Task: estimate the hybrid DFT (HSE06) result for tetragonal HgMgP4Sn2 (I-4) (ε_[001] = -1.6%, uniaxial).
Answer: lattice parameter a 5.937 Å, c lattice constant 11.35 Å, calculated density 4.867 g/cc, avg. NN distance r_NN 2.523 Å, min. Hg–1NN distance 2.572 Å and d_max from Hg to its first coordination shell 2.572 Å

Q: What does DFT (PBEsol) give for rhombohedral AlInO3 (R-3)?
A: The n_avg (long-wavelength limit, mean over directions) is 2.044 and the optical anisotropy Δn (n_e − n_o) is 0.016.

Task: estimate the DFT (LDA) result for B19 IrW (Pmma).
Answer: min. optical phonon freq. at Γ (imag. as negative) 102.3 cm⁻¹

Q: What does r²SCAN+D4 give for BaGa3Al4 (P4/mmm)?
A: The DOS near E_F (about ±0.2 eV) is 0.205 states/eV per atom.

Task: estimate the DFT (r2SCAN) result for cubic IrMgTi2 (Fm-3m) (using the MgSc2Ir cell parameters).
Answer: avg. NN distance r_NN 2.887 Å and average distance from the Ti site to its 8 nearest neighbors 2.887 Å

Task: estimate the PET-MAD-S 1.6 (machine-learned potential) result for tetragonal CNbSi (P4/nmm) (remark: without LO-TO splitting).
Answer: top zone-centre optical mode 813 cm⁻¹

Task: estimate the DFT (PBEsol) result for trigonal F6KRbZr (P312).
Answer: volume 21.0 Å³ per atom

Task: estimate the DFT (LDA) result for Pt3Zn5 (Cmmm).
Answer: DOS near E_F (about ±0.2 eV) 0.259 states/eV per atom

Q: What does HISS+SOC give for Au?
A: The DOS near E_F (about ±0.2 eV) is 0.229 states/eV per atom and the average Fermi velocity is 16.64 10⁵ m/s.

Task: estimate the TPSS result for InAl2B2N5 (Imm2).
Answer: calculated E_g^dir 2.294 eV

Q: What does DFT (r2SCAN) give for CaLu2AlO (P4/mmm)?
A: The volume is 20.0 Å³ per atom.

Task: estimate the PBEsol+SOC result for tetragonal AgAlNi2O4 (I-42m) (+1.2% (110) biaxial strain).
Answer: net magnetization 0.50 μB per atom

Q: What does DFT (PBEsol) give for monoclinic GaInN4ScY (Pm)?
A: The CBM effective mass is 0.25 m_0.

Task: estimate the DFT (LDA) result for NaZn2GaO4 (I-42m) (+2% biaxial strain in the (110) plane).
Answer: calculated E_g^dir 1.680 eV

Task: estimate the PET-OMat-S (machine-learned potential) result for tetragonal Hg2Se3TeZn2 (P-4m2).
Answer: min. optical phonon freq. at Γ (imag. as negative) 20.18 cm⁻¹

Task: estimate the RPA@r²SCAN result for tetragonal CoW2 (I4/mcm).
Answer: formation energy per atom 0.10 eV atom⁻¹

Q: What does PBE0 give for ClK (using the TlCl cell parameters)?
A: The calculated E_g^dir is 7.191 eV.
Measurements on unstrained ClK (Fm-3m) find a band gap of 8.7 eV (single crystal, direct).

Task: estimate the DFT (r2SCAN) result for PdNi2InSb (P3m1) (at 5 GPa).
Answer: volume 15.8 Å³ per atom

Task: estimate the r²SCAN+D3(BJ)-ATM result for Nb2Ag (I4/mcm) (on the lattice of Nb2Pd).
Answer: calculated electronic band gap 0.00 eV

Q: What does N12 give for monoclinic Ga2Se2Te2Zn (C2)?
A: The formation energy per atom is -0.47 eV atom⁻¹.

Q: What does GAM give for orthorhombic Cs2KRbSSe (I212121)?
A: The CBM effective mass is 0.32 m_0.

Task: estimate the PBEsol0+SOC result for orthorhombic Hg2Mg2STe3 (Pmm2).
Answer: calculated E_g^dir 1.611 eV

Q: What does DFT (PBEsol) give for tetragonal Pd2Si4TiZr (P4mm)?
A: The room-temperature resistivity is 42.6 μΩ-cm.

Q: What does DFT (PBEsol) give for monoclinic Br6HfIn2 (C2/m) (remark: doubtful)?
A: The CBM effective mass is 1.27 m_0.

Q: What does r²SCAN+D4 give for triclinic Al4Br4S2SeTe (P1)?
A: The reciprocal of the direction-averaged inverse hole effective mass is 1.283 m_0 and the Al2SeSBr2–Al2TeSBr2 mixing energy (P-1 endmembers as reference) is 4.692 meV atom⁻¹.

Task: estimate the BEEF-vdW result for D022 Ni3Ta (-3.6% (001) biaxial strain) (remark: without LO-TO splitting).
Answer: top zone-centre optical mode 278 cm⁻¹

Task: estimate the PET-MAD-S 1.6 (machine-learned potential) result for hexagonal InPd3 (P63/mmc).
Answer: volume 16.0 Å³ per atom

Q: What does optB86b-vdW give for triclinic SSb2SeTe2 (P-1)?
A: The volume is 29.4 Å³ per atom.

Q: What does PET-OMat-S (machine-learned potential) give for rhombohedral Al2BaCu (R-3m)?
A: The C44 is 17.71 GPa, the polycrystalline Poisson's ratio ν (Hill average) is 0.238, the longitudinal sound speed in the polycrystalline material is 4.394 km s⁻¹, the polycrystalline transverse sound velocity is 2.576 km s⁻¹ and the Debye temperature from elastic wave velocities is 290.9 K.

Task: estimate the DFT (PBEsol) result for orthorhombic CdHg4Se2Te3 (Imm2) (-0.5% (010) biaxial strain) (remark: without LO-TO splitting).
Answer: top zone-centre optical mode 174 cm⁻¹

Task: estimate the DFT (r2SCAN) result for In2Sc3N5 (R3m).
Answer: static dielectric constant ε_0 11.9

Task: estimate the DFT (PBEsol) result for Be2SeTe (I-42d).
Answer: n_avg (long-wavelength limit, mean over directions) 2.638 and optical anisotropy Δn (n_e − n_o) 0.004